With r²SCAN, we obtain for an extra Bi atom in amorphous W4N (relaxed from the largest voids, mean over sites) (remark: a learned potential made the glass) an atoms-in-molecules (AIM) charge on Bi in its relaxed site of -0.23 e, an atomic volume of Bi at its relaxed site from Bader analysis of 20.4 Å^3, a local moment on the Bi atom at its resting site of 0 μ_B and a nearest-neighbor distance of Bi in the relaxed structure of 2.64 angstrom.
Calculations on Bi on Sc's site in ScAl (Pm-3m) with r²SCAN yield a QTAIM atomic charge q(Bi) of -0.90 e, a local magnetic moment on Bi of 0 μ_B, a trace of the relaxation volume tensor of 9.7 Å^3, a closest Bi-Al contact of 3.07 angstrom and a closest Bi-Sc contact of 3.20 angstrom.
With r²SCAN, we obtain for a substitutional Bi impurity at the N site in hexagonal AlTi2N (P6_3/mmc, #194) a QTAIM atomic charge q(Bi) of -1.01 e, a local magnetic moment on Bi of 0 μ_B, a trace of the relaxation volume tensor of 32.1 Å^3, a closest Bi-Ti contact of 2.45 angstrom and a closest Bi-N contact of 3.04 angstrom.
With r²SCAN, we obtain for a substitutional Bi impurity at the N site in tetragonal Nb4N3 (I4/mmm, #139) (lowest-energy inequivalent site) a QTAIM atomic charge q(Bi) of -0.93 e, a local magnetic moment on Bi of 0 μ_B, a trace of the relaxation volume tensor of 24.4 Å^3, a closest Bi-Nb contact of 2.55 angstrom and a closest Bi-N contact of 3.09 angstrom.
Calculations on Bi on Ru's site in amorphous Ru70Ta30 (mean over sites) with r²SCAN (remark: a learned potential made the glass) yield a Bader effective charge of Bi, positive for electron loss of 0.04 e, a volume of the Bader basin of Bi of 19.1 Å^3, a Bi magnetic moment of 0 μ_B and a nearest-neighbor distance of Bi of 2.64 angstrom.
With r²SCAN, we obtain for Bi diffusion via vacancies in cubic niobium carbide (Fm-3m, #225) (on the Nb sublattice, in a pair with one Nb vacancy) a net atomic charge of Bi from Bader analysis, lowest-energy state of 0.87 e, a magnetic moment of the bismuth atom in the minimum-energy configuration of 0 μ_B, a relaxation volume in the lowest-energy state of 4.3 Å^3 and a closest Bi-C contact in the lowest-energy structure of 2.28 angstrom.
Calculations on Bi diffusion via vacancies in cubic cobalt disilicide (Fm-3m, #225) (on the Si sublattice, in a pair with one Si vacancy) with r²SCAN yield a net atomic charge of Bi from Bader analysis, lowest-energy state of 0.38 e, a magnetic moment of the bismuth atom in the minimum-energy configuration of 0 μ_B, a relaxation volume in the lowest-energy state of 4.3 Å^3, a closest Bi-Co contact in the lowest-energy structure of 2.73 angstrom and a closest Bi-Si contact in the lowest-energy structure of 2.87 angstrom.
With r²SCAN, we obtain for interstitially incorporated Bi in amorphous WSi2 (atom relaxed after insertion at the largest voids, unweighted mean over sites) (remark: a learned potential made the glass) a Q_B(Bi) at the TS of the lowest-E_a hop of 0.15 e, a Bader volume of Bi at the saddle point of the lowest-barrier hop of 21.4 Å^3, an on-site magnetic moment of bismuth at the saddle point of the lowest-activation-energy hop of 0 μ_B and a closest-atom distance from Bi at the transition state of the lowest-barrier diffusion hop of 2.65 angstrom.